Calculated properties

| Formula | Space group | System | Method | Remark | Quadrupole coupling eQVzz/h of ⁴⁵Sc [MHz] | Field-gradient asymmetry η |
|---|---|---|---|---|---|---|
| wurtzite AlN | P63mc | Li on Al's site next to Sc on Al's site, charge +1, spin 3/2, about Cs symmetry, nucleus: Sc with 4 N at 2.03 to 2.08 Å, part of the defect, 3.02 Å from the atom with the most spin | HSE06 hybrid DFT | not checked against measurements | -10.7 | 0.28 |